Q: What does r2SCAN+rVV10 give for a surface Ti atom (bonded to 6 Si, and to O, Cl and Mo of the adsorbate; 0.1 Å above the adsorbate-free surface's top heavy atom) beside reacted MoOCl4 (split into Cl2Mo (on Si and Ti), O (on Si and Ti) and 2 × Cl (on Ti)) on bare C54-phase TiSi2(001) (coverage 0.64 per nm²) (remark: the thin slab distorts; the surface is metastable, as it has a lower form; other products may be lower)?
A: The shortest bond length Ti-Si is 2.61 Å, the longest bond length Ti-Si is 2.88 Å, the bond length Ti-O (to the adsorbate) is 2.03 Å, the bond length Ti-Cl (to the adsorbate) is 2.58 Å and the bond length Ti-Mo (to the adsorbate) is 2.74 Å.